Simulation summary

VNi₅ (No. 216) by DFT (LDA) -> formation energy -0.05 eV per atom
NaGaSe₂S (No. 8) by WC -> formation energy -0.51 eV per atom
Cu₂Pt₃ (No. 164) by DFT (r2SCAN) -> formation energy 0.10 eV per atom
SrH₂PbO₂Br₂ (No. 8) by hybrid DFT (HSE06) -> formation energy -1.63 eV per atom
Cd2Zn2SSe3 (P3m1) by hybrid DFT (HSE06) -> formation energy -0.81 eV per atom
ordered Ga₀.₅In₀.₅AlO₃ (No. 164) by DFT (PBEsol) -> formation energy -2.38 eV per atom
ordered Zr₀.₅Hf₀.₅SeTe (No. 10) by HSE06+D3(BJ) -> formation energy -1.26 eV per atom
Pd2In2Sn (P-3m1) by DFT (r2SCAN) -> formation energy -0.47 eV per atom
AuAlSeS (Pma2) by vdW-DF3-opt1 -> formation energy -0.65 eV per atom
Fe₂CoPt₆Ni₃ (No. 12) by DFT (r2SCAN) -> formation energy -0.25 eV per atom
MgCdZnSe3 (P3m1) by hybrid DFT (HSE06) -> formation energy -1.00 eV per atom
Bi2AsSeS (C2/m) by DFT (LDA) -> formation energy -0.21 eV per atom